First-principles data

We ran DFT (r2SCAN) on TaTiPb2O6 (#225) (at 4 GPa) and found that its density of states within about 0.2 eV of the Fermi energy is 0.272 states/eV per atom.